Computed values

Within r2SCAN on HSE06 geometries, the V_Si-V_Si associate in diamond cubic silicon (charge -1, spin 1/2, about Cs symmetry, nucleus: Si with 3 Si at 2.34 to 2.35 Å, 5.89 Å from the atom with the most spin) (remark: the ground state is unsure; may not be the lowest state of this charge; may be spin-contaminated; not the lowest state that a search found; the isotropic part lacks core polarization) is found to have a Si-29 contact hyperfine constant of 307 MHz and an anisotropic part b of the silicon-29 hyperfine interaction (where A∥ = a + 2b) of 43.8 MHz.

The C_i-B_C associate in 4H-silicon carbide (space group P6_3mc) (4H polytype, charge 0, spin 1/2, on the quasi-cubic site of C, about Cs symmetry, nucleus: Si with 3 C at 1.86 to 1.87 Å and 1 B at 1.87 Å, 2.88 Å from the atom with the most spin) was studied in PBEsol on HSE06 geometries (remark: this charge is never the stable one; the isotropic part lacks core polarization), where its Si-29 contact hyperfine constant equals -124 MHz and its anisotropic part b of the silicon-29 hyperfine interaction (where A∥ = a + 2b) equals -12.1 MHz.